Re<sub>2</sub>YGeC in Cmcm | rev-vdW-DF2 | volume: 16 Å³ per atom
ordered Sc<sub>0.5</sub>Al<sub>0.5</sub>N (110) surface in P4/mmm, slab thickness = 8.6 Å | r²SCAN | ionization energy: 3.7 eV
ordered InP<sub>0.2</sub>As<sub>0.8</sub> (11-20) surface in R3m, slab thickness = 4.3 Å | WC (remark: doubtful: it includes the strain energy of another functional's geometry) | surface energy: 0.5 J/m²
ordered In<sub>0.8</sub>Al<sub>0.2</sub>As in Cm, neutral In vacancy defect (site 1 of 4), 30-atom simulation cell | PBE+D3 (remark: doubtful: the moment doesn't fit the electron count, so bands are partly filled on this k-mesh) | net spin moment of the cell: 0.678 μB | largest spin moment on one atom: 0.221 μB